Computed values

A La-for-In substitution in monoclinic ordered In0.125Al0.875N [Cm, No. 8] (alloy with an ordered atomic arrangement) was studied in r2SCAN with HSE06 band edges, where its highest stable charge equals 1 e and its lowest stable charge equals 0.00 e.

Within HSE06 on r2SCAN geometries, the O atom (of those within 4 Å) whose 1s level changes most at an O vacancy (charge 0) in amorphous oxide with a metal composition of In:Ga:Zn = 1:3:2 (remark: such values missed their lab check; a learned potential made the glass) is found to have a size of the quadrupole coupling C_Q of ¹⁷O (mean over the 3 sites where it's bonded to 1 In and 2 Ga) of 6.07 MHz and a size of the quadrupole coupling C_Q of ¹⁷O (mean over the 3 sites where it's bonded to 1 In, 2 Ga and 1 Zn) of 2.59 MHz.